Calculated properties

1. Mg2RuGa in P63/mmc: DFT (PBEsol) E_f -0.2 eV atom⁻¹
2. TiCo₆Al₆ in Immm, under biaxial strain of -2% in the (001) plane: DFT (PBEsol) d_max from Ti to its first coordination shell 3.121 angstrom, strain along the (001) plane normal 1.642 %